DFT results

Compound  Method  Remark  Result
tetragonal FePt(100)/tetragonal HfO2(001) junction  r2SCAN+rVV10  this method failed a lab check: work of separation  ideal work of separation 1.55 J m⁻²
cubic CaTe(100)/tetragonal HgCdTe2(001) [zincblende (100)] junction  r2SCAN+rVV10  -  ideal work of separation 0.554 J m⁻²; closest atomic contact across the interface 3.23 Å; interface dipole potential step ΔV -0.584 eV